DFT results

B1 AlN; HSE06+BSE; RI at 589 nm (incl. excitons): 2.294 [experiment: AlN (P63mc): refractive index 2.15 (infrared)]
L21 MnFe<sub>2</sub>Si, +1.6% biaxial strain in the (110) plane, other dimensions held; r2SCAN (remark: doubtful); frequency of the lowest Γ-point optical mode (negative values denote imaginary frequencies): 211.8 cm⁻¹